[hybrid DFT (HSE06)] RbAs4O6I (P6/mmm): computed smallest direct band-gap energy E_g,dir = 4.21 eV, computed SOC-corrected band gap = 3.57 eV, computed lowest direct bandgap including spin-orbit interaction = 4.13 eV
[hybrid DFT (HSE06)] MgCm2VO6 (C2/m): computed smallest direct band-gap energy E_g,dir = 2.66 eV, computed SOC-corrected band gap = 2.65 eV
[hybrid DFT (HSE06)] Na3Li2RuO6 (C2/m): computed smallest direct band-gap energy E_g,dir = 1.15 eV
[hybrid DFT (HSE06)] YTa7O19 (P-6c2): computed smallest direct band-gap energy E_g,dir = 4.83 eV, computed SOC-corrected band gap = 4.65 eV, computed lowest direct bandgap including spin-orbit interaction = 4.74 eV
[hybrid DFT (HSE06)] Hg₃GeS₂F₆ (No. 164): computed smallest direct band-gap energy E_g,dir = 4.56 eV, computed SOC-corrected band gap = 4.24 eV, computed lowest direct bandgap including spin-orbit interaction = 4.58 eV
[hybrid DFT (HSE06)] ordered Rb₀.₅Li₀.₅PuSe₂ (No. 63): computed smallest direct band-gap energy E_g,dir = 1.74 eV
[hybrid DFT (HSE06)] half-Heusler VCoSn: computed smallest direct band-gap energy E_g,dir = 1.81 eV, computed SOC-corrected band gap = 1.30 eV, computed lowest direct bandgap including spin-orbit interaction = 1.69 eV
[hybrid DFT (HSE06)] BiMgInCl₆ (No. 163): computed smallest direct band-gap energy E_g,dir = 3.69 eV, computed SOC-corrected band gap = 2.61 eV, computed lowest direct bandgap including spin-orbit interaction = 2.63 eV